Computed values

RPBE//r2SCAN+rVV10 gives the etch step (*Si)2(*SiCl)Si• + Br2(g) → (*Si)2(*SiCl)SiBr + Br(g) (the dangling bond taking Br from Br2) on Cl-terminated Si(100)-(2×1), one Cl per dimer atom (1.18 nm^2 surface supercell) (remark: not checked against measurements; without the halogen atom's spin-orbit coupling) a reaction energy from the separated reactants to the separated products of -0.93 eV and a reaction energy from the separated reactants to the adsorbed products, before desorption of -1.04 eV.

optB88-vdW//rev-vdW-DF2 gives the bond-breaking step MoF6* → MoF5* + fluorine adatom on molybdenum (110) with a preadsorbed NH density of 5.3 nm⁻² (cell cross-section 1.12 nm^2) (remark: the same calculation in rev-vdW-DF2 missed its lab check on clean surfaces' barriers; the layer rearranges into a higher form than its reference, and a lower one may exist; DFT didn't follow the whole path; the saddle is mainly another motion than the bond's breaking) an energy barrier for the surface reaction from the adsorbed initial state of 0.05 eV.